{"compound": "Ni2CuGa", "space_group": "P4/mmm", "system": "+2.25% shear strain between [110] and [001]", "method": "WC", "remark": "doubtful", "mean Fermi velocity ⟨v_F⟩ [10⁵ m/s]": 3.828}
{"compound": "PtAg3", "space_group": "Pm-3m", "system": "at 4 GPa", "method": "OFR2", "mean Fermi velocity ⟨v_F⟩ [10⁵ m/s]": 8.658}
{"compound": "W2RuNi", "space_group": "Pmm2", "system": "+2% uniaxial strain along [001]", "method": "r2SCAN-L", "mean Fermi velocity ⟨v_F⟩ [10⁵ m/s]": 3.316, "E_strain [meV atom⁻¹]": 4.920, "applied uniaxial stress (σ > 0 for tension) [GPa]": 5.864}
{"compound": "RhPdZn2", "space_group": "P4/mmm", "method": "WC", "remark": "doubtful", "mean Fermi velocity ⟨v_F⟩ [10⁵ m/s]": 7.547}
{"compound": "LaAlSi", "space_group": "P-6m2", "system": "on the lattice of LaAlGe", "method": "AM05+SOC", "remark": "doubtful", "mean Fermi velocity ⟨v_F⟩ [10⁵ m/s]": 3.293}
{"compound": "ordered Ba0.5Ca0.5", "space_group": "P-3m1", "method": "r2SCAN-L", "remark": "doubtful", "mean Fermi velocity ⟨v_F⟩ [10⁵ m/s]": 2.403}
{"compound": "CaAg2In", "space_group": "Fm-3m", "system": "on the lattice of YAg2In", "method": "r²SCAN", "remark": "doubtful", "mean Fermi velocity ⟨v_F⟩ [10⁵ m/s]": 8.308}
{"compound": "Zn3Al", "space_group": "C2/m", "system": "+2% biaxial strain in the (010) plane", "method": "r2SCAN+D4", "remark": "doubtful", "mean Fermi velocity ⟨v_F⟩ [10⁵ m/s]": 13.67}